Calculated properties

[r2SCAN] Ga2InHf [I4/mmm]: ΔE_f = -0.21 eV per atom
[r2SCAN] TaTiCuO5 [P21]: ΔE_f = -2.65 eV per atom
[r2SCAN] LiKGe2 [I-42d]: ΔE_f = -0.25 eV per atom
[r2SCAN] Au4TiLa2O2 [P4/mmm]: ΔE_f = -1.47 eV per atom
[r2SCAN+rVV10] GaRhSr2 [R3m]: ΔE_f = -0.49 eV per atom
[r2SCAN] Mg2NbN3 [P42/mnm]: ΔE_f = -1.06 eV per atom
[r2SCAN] ScBeCH [P63mc]: ΔE_f = -0.54 eV per atom
[r2SCAN] IrAl2O5 [C2/c]: ΔE_f = -2.40 eV per atom
[r2SCAN] BaCoRuO5 [P42/mmc]: ΔE_f = -1.64 eV per atom
[r2SCAN] LuOs2Sn [Fm-3m]: ΔE_f = 0.00 eV per atom
[r2SCAN] Sn2Au7C [C2/m]: ΔE_f = 0.04 eV per atom
[r2SCAN] CeCoB4 [P4/mmm]: ΔE_f = -0.60 eV per atom
[r2SCAN] Sc2CuO4 [C2/c]: ΔE_f = -2.93 eV per atom
[r2SCAN] Zn5Rh4Sc3 [P-3m1]: ΔE_f = -0.59 eV per atom
[r2SCAN] IrGd2O5 [P-1]: ΔE_f = -2.52 eV per atom
[r2SCAN] SnAlMn4Ge [C2/m]: ΔE_f = -0.10 eV per atom
[r2SCAN] ZrZn2O4 [P4122]: ΔE_f = -2.45 eV per atom
[r2SCAN] BiYSr2Se5 [C2/m]: ΔE_f = -1.77 eV per atom
[r2SCAN+rVV10] Sc2BiSe5 [C2/m]: ΔE_f = -1.30 eV per atom
[r2SCAN+D4] CrCuF8 [I4/m]: ΔE_f = -2.10 eV per atom
[r2SCAN+rVV10] In2NiSb3 [I4cm]: ΔE_f = 0.05 eV per atom
[r2SCAN+rVV10] IrPtBr7 [Fddd]: ΔE_f = -0.34 eV per atom
[r2SCAN+rVV10] AgPO2F2 [Pnma], NSP calculation: ΔE_f = -2.05 eV per atom
[r2SCAN] Mn5AgGe4 [Pmm2]: ΔE_f = -0.09 eV per atom